Simulation summary

Sc2Rh3Au3 (Pmmm); r2SCAN meta-GGA; mean Bader basin volume (Sc) 9.7 Å³; mean Bader basin volume (Rh) 17.2 Å³; mean Bader basin volume (Au) 19.2 Å³
HfZrBiAs (P-6m2); r2SCAN meta-GGA; mean Bader basin volume (Hf) 15.4 Å³; mean Bader basin volume (Zr) 15.7 Å³; mean Bader basin volume (Bi) 33.7 Å³; mean Bader basin volume (As) 26.3 Å³
monoclinic MoO6WZn2 (P21/c); r2SCAN+U; mean Bader basin volume (Zn) 9.3 Å³; mean Bader basin volume (W) 9.7 Å³; mean Bader basin volume (Mo) 12.2 Å³; mean Bader basin volume (O) 11.3 Å³
monoclinic C4Nb3Ta2 (C2/m); r2SCAN meta-GGA; mean Bader basin volume (Ta) 14.5 Å³; mean Bader basin volume (Nb) 11.9 Å³; mean Bader basin volume (C) 11.4 Å³
orthorhombic Cu8MgZn2 (Immm); r2SCAN meta-GGA; mean Bader basin volume (Mg) 5.7 Å³; mean Bader basin volume (Cu) 13.6 Å³; mean Bader basin volume (Zn) 13.0 Å³
tetragonal In3Pt4Sr2Zn (P-4m2); r2SCAN meta-GGA; mean Bader basin volume (Sr) 19.4 Å³; mean Bader basin volume (Pt) 28.2 Å³; mean Bader basin volume (Zn) 16.2 Å³; mean Bader basin volume (In) 19.6 Å³
CaPd4ZnGa2 (R-3m); r2SCAN meta-GGA; mean Bader basin volume (Ca) 13.6 Å³; mean Bader basin volume (Pd) 20.1 Å³; mean Bader basin volume (Zn) 10.8 Å³; mean Bader basin volume (Ga) 14.9 Å³
orthorhombic Au5Mg6Rh (Cmmm); r2SCAN meta-GGA; mean Bader basin volume (Mg) 5.6 Å³; mean Bader basin volume (Rh) 26.6 Å³; mean Bader basin volume (Au) 28.7 Å³
monoclinic C4Cl4N8O8 (P21/c); r2SCAN+rVV10; mean Bader basin volume (C) 5.6 Å³; mean Bader basin volume (O) 15.5 Å³; mean Bader basin volume (N) 9.5 Å³; mean Bader basin volume (Cl) 27.0 Å³
tetragonal AuCu2PSe4 (I-42m); r2SCAN meta-GGA; mean Bader basin volume (Cu) 14.8 Å³; mean Bader basin volume (Au) 25.8 Å³; mean Bader basin volume (P) 16.4 Å³; mean Bader basin volume (Se) 25.2 Å³
KAg2AsSe3S (Cm); r2SCAN+rVV10; mean Bader basin volume (K) 20.6 Å³; mean Bader basin volume (Ag) 23.5 Å³; mean Bader basin volume (As) 16.7 Å³; mean Bader basin volume (Se) 30.6 Å³; mean Bader basin volume (S) 27.3 Å³
orthorhombic B4Cr2MnMo (Pmm2); r2SCAN meta-GGA; mean Bader basin volume (Mo) 12.3 Å³; mean Bader basin volume (Cr) 8.9 Å³; mean Bader basin volume (Mn) 9.1 Å³; mean Bader basin volume (B) 8.0 Å³